Simulation summary

Sc7Cl10 in C2/m, neutral Sc vacancy (site 3 of 4), 51-atom cell; PBEsol; density of electronic states g(E) within roughly 0.4 eV on either side of the Fermi level: 0.582 states/eV per atom
Ni2GeSi(100) slab in #4, 9.2 Å film; r²SCAN; γ_surf: 0.58 J/m²